First-principles data

| Crystal | Symmetry | Functional | Remark | ΔE$_{f}$ [eV per atom] |
|---|---|---|---|---|
| Bi$_{3}$O$_{6}$Sb | Pc | SevenNet-0 (machine-learned potential) | - | -1.27 |
| Ba$_{3}$Ga$_{2}$Pt$_{7}$ | C2/m | SOGGA | doubtful: it includes the strain energy of another functional's geometry | -0.75 |
| BaBi$_{3}$Ti | P6$_{3}$/mmc | r2SCAN+rVV10 | - | -0.56 |
| Y3Fe2B2N3 | I4/mmm | vdW-DF2 | doubtful: it includes the strain energy of another functional's geometry | -1.17 |
| AsMn$_{2}$P | Pmn2$_{1}$ | r2SCAN | doubtful: it includes the strain energy of another functional's geometry | -0.36 |
| Co$_{2}$Mn$_{4}$Pt$_{3}$ | C2/m | TM | doubtful: it includes the strain energy of another functional's geometry | -0.08 |
| N$_{2}$NbOY | Pmc2$_{1}$ | PBEsol | - | -1.95 |
| La$_{4}$O$_{9}$Sr$_{3}$ | R3 | MACE-MPA-0 (machine-learned potential) | - | -3.24 |
| Mg$_{3}$Rh$_{4}$Ti | R$\bar{3}$m | BEEF-vdW | doubtful: it includes the strain energy of another functional's geometry | -0.66 |
| Al$_{3}$CuRu$_{2}$ | Pmma | r2SCAN+SOC | - | -0.61 |
| Hf$_{2}$InRh$_{2}$ | P4/mbm | PET-MAD-S 1.6 (machine-learned potential) | - | -0.78 |
| AgBiSn | F$\bar{4}$3m | vdW-DF3-opt2 | - | 0.05 |